PBEsol on HSE06 geometries gives Al on Si's site next to interstitial O in diamond cubic Si (Fd-3m) (charge 0, spin 1/2, about Cs symmetry, nucleus: Si with 4 Si at 2.35 to 2.36 Å, 3.64 Å from the atom with the most spin) (remark: this charge is never the stable one; probably depends on the cell's size; sensitive to the k-mesh) a net spin within the atom's Voronoi cell of 0.032 electrons.